{"compound": "trigonal Cd2ZnS3", "space_group": "P3m1", "method": "MACE-MPA-0 (machine-learned potential)", "remark": "without LO-TO splitting", "highest phonon wavenumber at q = 0 (without LO–TO splitting) [cm⁻¹]": 302}
{"compound": "monoclinic Ge2Sc2SeTe4", "space_group": "Cm", "method": "PBEsol", "remark": "without LO-TO splitting", "highest phonon wavenumber at q = 0 (without LO–TO splitting) [cm⁻¹]": 229}
{"compound": "orthorhombic ordered W0.5Mo0.5", "space_group": "Cmmm", "system": "under uniaxial strain of +1.6% in the [001] direction", "method": "PET-OMat-S (machine-learned potential)", "remark": "without LO-TO splitting", "highest phonon wavenumber at q = 0 (without LO–TO splitting) [cm⁻¹]": 232}
{"compound": "In3Al2P4Sb", "space_group": "Cm", "method": "r2SCAN", "remark": "without LO-TO splitting", "highest phonon wavenumber at q = 0 (without LO–TO splitting) [cm⁻¹]": 425}
{"compound": "BiSbTe3", "system": "2D sheet", "method": "LDA", "remark": "without LO-TO splitting", "highest phonon wavenumber at q = 0 (without LO–TO splitting) [cm⁻¹]": 176}
{"compound": "GaB3N2P2", "space_group": "Imm2", "system": "+0.8% biaxial strain in the (010) plane", "method": "GFN1-xTB (tight binding)", "remark": "without LO-TO splitting", "highest phonon wavenumber at q = 0 (without LO–TO splitting) [cm⁻¹]": 1196}
{"compound": "GeSi7", "space_group": "P-43m", "system": "+2% uniaxial strain along [111], other dimensions held", "method": "MACE-MPA-0 (machine-learned potential)", "remark": "without LO-TO splitting", "highest phonon wavenumber at q = 0 (without LO–TO splitting) [cm⁻¹]": 402}
{"compound": "baddeleyite-type TiO2", "space_group": "P21/c", "method": "PBEsol", "remark": "without LO-TO splitting", "highest phonon wavenumber at q = 0 (without LO–TO splitting) [cm⁻¹]": 778, "expt.": "TiO2 (rutile, P42/mnm): highest zone-centre phonon 826 cm⁻¹ (B2g, highest Raman-active mode)"}
{"compound": "rhombohedral LuYO2F2", "space_group": "R3m", "method": "SevenNet-0 (machine-learned potential)", "remark": "without LO-TO splitting", "highest phonon wavenumber at q = 0 (without LO–TO splitting) [cm⁻¹]": 473}
{"compound": "zinc-blende CdSe", "space_group": "F-43m", "system": "+1.5% biaxial strain parallel to (111), zero out-of-plane strain", "method": "Stillinger-Weber (force field)", "remark": "without LO-TO splitting", "highest phonon wavenumber at q = 0 (without LO–TO splitting) [cm⁻¹]": 253, "expt.": "unstrained CdSe (zincblende, F-43m): zone-centre TO phonon 169 cm⁻¹ (300 K)"}
{"compound": "orthorhombic SnSe", "space_group": "Pnma", "system": "biaxially strained by -0.8% in the (100) plane", "method": "LDA", "remark": "without LO-TO splitting", "highest phonon wavenumber at q = 0 (without LO–TO splitting) [cm⁻¹]": 181}
{"compound": "orthorhombic ordered Hf0.5Zr0.5NbO4", "space_group": "C222", "method": "SevenNet-l3i5 (machine-learned potential)", "remark": "without LO-TO splitting", "highest phonon wavenumber at q = 0 (without LO–TO splitting) [cm⁻¹]": 732}
{"compound": "RuNiGe2", "space_group": "P4/mmm", "system": "+3% biaxial strain in the (001) plane", "method": "WC", "remark": "without LO-TO splitting", "highest phonon wavenumber at q = 0 (without LO–TO splitting) [cm⁻¹]": 255}
{"compound": "RuCoIrSi6", "space_group": "Imm2", "method": "PET-OMat-S (machine-learned potential)", "remark": "without LO-TO splitting", "highest phonon wavenumber at q = 0 (without LO–TO splitting) [cm⁻¹]": 432}
{"compound": "trigonal ordered Sn0.5Ge2.5C", "space_group": "P3m1", "method": "GFN1-xTB (tight binding)", "remark": "without LO-TO splitting", "highest phonon wavenumber at q = 0 (without LO–TO splitting) [cm⁻¹]": 706}
{"compound": "CuPt-ordered GaAlAs2", "space_group": "R3m", "method": "GFN1-xTB (tight binding)", "remark": "without LO-TO splitting", "highest phonon wavenumber at q = 0 (without LO–TO splitting) [cm⁻¹]": 322}